Computed values

We ran HISS on oxygen vacancy (V_O) in low-density amorphous InGaZnO4 (ρ = 5.53 g/cm³) (structure 3, 168 atoms per cell, EF = EC, μ = ½E(O2)) (remark: a learned potential made the glass; not checked against measurements) and found that its defect formation energy at the lowest-energy site, q = +2 is 3.68 eV and its defect formation energy at the lowest-energy site, q = 0 is 2.86 eV.